Computed values

PdPtAgGa (P4mm)
functional: r2SCAN
nearest-neighbour bond length d(Pd–Ga): 2.59 angstrom
nearest-neighbour bond length d(Pt–Ga): 2.60 angstrom
nearest-neighbour bond length d(Pd–Ag): 2.88 angstrom

BiI3 (P-31m)
functional: r2SCAN+rVV10
nearest-neighbour bond length d(Bi–I): 3.09 angstrom

Y-Au compound Y3Au5 (#189)
functional: r2SCAN
nearest-neighbour spacing d(Au–Au): 2.91 angstrom
nearest-neighbour bond length d(Y–Au): 2.97 angstrom

NpSe2I2 (#12)
functional: r2SCAN+rVV10
nearest-neighbour spacing d(Se–Se): 2.32 angstrom
nearest-neighbour bond length d(Np–Se): 2.91 angstrom
nearest-neighbour bond length d(Np–I): 3.10 angstrom

Ag3NpI2Br6 (#12)
functional: r2SCAN+U
nearest-neighbour bond length d(Np–Br): 2.78 angstrom
nearest-neighbour bond length d(Ag–I): 2.82 angstrom

cobalt iron aluminum selenide (CoFeAlSe4) (#91)
functional: r2SCAN
nearest-neighbour bond length d(Co–Se): 2.40 angstrom
nearest-neighbour bond length d(Fe–Se): 2.42 angstrom
nearest-neighbour bond length d(Al–Se): 2.54 angstrom

Ac-Mg-Pt-Zn compound AcMgPtZn2 (#44)
functional: r2SCAN
nearest-neighbour bond length d(Pt–Zn): 2.64 angstrom
nearest-neighbour spacing d(Zn–Zn): 2.68 angstrom
nearest-neighbour bond length d(Mg–Pt): 2.69 angstrom
nearest-neighbour bond length d(Ac–Pt): 3.22 angstrom

Mn-Cu-Al compound MnCu5Al6 (#71)
functional: r2SCAN
nearest-neighbour bond length d(Cu–Al): 2.54 angstrom
nearest-neighbour bond length d(Mn–Al): 2.56 angstrom

Ca3Pd4Si2 (C2/m)
functional: r2SCAN
nearest-neighbour bond length d(Pd–Si): 2.48 angstrom
nearest-neighbour bond length d(Ca–Pd): 2.97 angstrom

Nb-Fe-Ga compound NbFeGa (#74)
functional: r2SCAN
nearest-neighbour spacing d(Fe–Fe): 2.44 angstrom
nearest-neighbour bond length d(Fe–Ga): 2.48 angstrom
nearest-neighbour bond length d(Nb–Ga): 2.89 angstrom

CdBi2 (I4122)
functional: r2SCAN+rVV10
nearest-neighbour bond length d(Cd–Bi): 2.96 angstrom

rubidium tin phosphide (Rb2SnP2) (#72)
functional: r2SCAN+rVV10
nearest-neighbour bond length d(Sn–P): 2.54 angstrom
nearest-neighbour bond length d(Rb–P): 3.45 angstrom

cesium palladium bromide (Cs3PdBr5) (#127)
functional: r2SCAN+rVV10
nearest-neighbour bond length d(Pd–Br): 2.45 angstrom
nearest-neighbour bond length d(Cs–Br): 3.47 angstrom

Zr-Cr compound ZrCr3 (#166)
functional: r2SCAN
nearest-neighbour spacing d(Cr–Cr): 2.44 angstrom
nearest-neighbour bond length d(Zr–Cr): 2.94 angstrom

CuPSe4 (#15)
functional: r2SCAN+rVV10
nearest-neighbour bond length d(P–Se): 2.20 angstrom
nearest-neighbour bond length d(Cu–Se): 2.33 angstrom

Ti-V-Pt compound Ti2VPt (#40)
functional: r2SCAN
nearest-neighbour bond length d(Ti–V): 2.46 angstrom
nearest-neighbour spacing d(Ti–Ti): 2.47 angstrom
nearest-neighbour bond length d(Ti–Pt): 2.75 angstrom

Zr-Pd-Al compound ZrPd4Al3 (#166)
functional: r2SCAN
nearest-neighbour bond length d(Pd–Al): 2.48 angstrom
nearest-neighbour bond length d(Zr–Pd): 2.86 angstrom

Mn-Ni-Zn compound Mn4Ni15Zn (#123)
functional: r2SCAN
nearest-neighbour spacing d(Ni–Ni): 2.49 angstrom
nearest-neighbour bond length d(Ni–Zn): 2.49 angstrom
nearest-neighbour bond length d(Mn–Ni): 2.50 angstrom

SrRu2Si2 (Fddd)
functional: r2SCAN
nearest-neighbour bond length d(Ru–Si): 2.31 angstrom
nearest-neighbour bond length d(Sr–Si): 3.30 angstrom

La-Cu-Ga compound La2CuGa (#59)
functional: r2SCAN
nearest-neighbour bond length d(Cu–Ga): 2.86 angstrom
nearest-neighbour bond length d(La–Cu): 3.01 angstrom

V12Ge3Sb (Pmmm)
functional: r2SCAN
nearest-neighbour spacing d(V–V): 2.30 angstrom
nearest-neighbour bond length d(V–Ge): 2.62 angstrom
nearest-neighbour bond length d(V–Sb): 2.70 angstrom

Co-Pd compound Co5Pd (#12)
functional: r2SCAN
nearest-neighbour spacing d(Co–Co): 2.45 angstrom
nearest-neighbour bond length d(Co–Pd): 2.56 angstrom

rubidium gadolinium fluoride (Rb2GdF6) (#189)
functional: r2SCAN
nearest-neighbour bond length d(Gd–F): 2.30 angstrom
nearest-neighbour bond length d(Rb–F): 2.77 angstrom

Na2MnGeCl6 (#146)
functional: r2SCAN+U
nearest-neighbour bond length d(Mn–Cl): 2.48 angstrom
nearest-neighbour bond length d(Ge–Cl): 2.57 angstrom
nearest-neighbour bond length d(Na–Cl): 2.73 angstrom